DFT results

Task: estimate the r2SCAN meta-GGA result for solute Ru atoms in cubic cobalt disilicide (CoSi2) (Fm-3m) (rich limits set by the pure elements or spontaneous vacancies, ignoring other compounds) (remark: this method missed its lab check; this route is in doubt).
Answer: Co-rich equilibrium activation enthalpy of diffusion via V_Co, with its most stable site as the zero of energy 5.33 eV and activation energy for Co-vacancy-mediated diffusion at equilibrium under Si-rich conditions, referenced to the most stable site 2.97 eV